Simulation summary

Compound, Symmetry, Case, Functional, Result, observed
ordered RuGe0.5Si0.5, P21, ε_biax = +0.5% in the (001) plane, DFT (PBEsol), unit cell dimension a 4.778 Å; unit-cell parameter b 4.786 Å; length of lattice vector c 4.742 Å; volumetric mass density 9.278 g/cm³; average nearest-neighbor distance 2.413 Å; shortest Ge nearest-neighbour distance 2.432 Å, -
Ca7Ni4Sn13, P4/m, -, DFT (PBE), maximum atom-resolved spin moment 0.000 μ_B, -
YCo2F8, I-42m, -, PBE+U, maximum atom-resolved spin moment 3.060 μ_B, -
PbSiGe6, Amm2, -0.8% uniaxial strain along [010], PET-OMat-S (machine-learned potential), energy difference ΔE with respect to the unstrained lattice 0.419 meV atom⁻¹; uniaxial normal stress (compression negative) -0.670 GPa, -
Cr2O3, R-3c, -, rev-vdW-DF2, net magnetic moment μ 0.00 μ_B/atom, -
NaZnF3, Pnma, +1.5% biaxial strain in the (001) plane, r2SCAN meta-GGA, energy difference ΔE with respect to the unstrained lattice 1.842 meV atom⁻¹; average of the two in-plane principal stresses (tension taken as positive) 1.891 GPa, -
CsNiI3, P63/mmc, -, DFT (PBEsol), me* 1.19 m_0, -
PbS, Cmcm, -, rev-vdW-DF2, harmonic mean of the directional hole effective masses 0.204 m_0, PbS (Fm-3m): hole mass = 0.1 m_e (approximate)
zinc-blende AlP, F-43m, -1.2% biaxial strain in the (110) plane, GW (G0W0 from PBE), theoretical smallest direct gap 4.043 eV, "unstrained AlP (zincblende, F-43m): smallest direct gap = 3.62 eV (298 K)"
In5Ga3Se5S3, Pm, ε_biax = +2% in the (001) plane, r²SCAN+D3(BJ), atomic volume 27.2 Å^3/atom, -
Zr2GeSiO8, Pmmm, -, DFT (PBEsol), unit cell dimension a 3.025 Å; unit-cell parameter b 6.511 Å; length of lattice vector c 6.640 Å; volumetric mass density 5.221 g/cm³; average nearest-neighbor distance 1.923 Å, -
LaAuO2, R-3m, 10 GPa, DFT (PBE), theoretical smallest direct gap 2.462 eV, -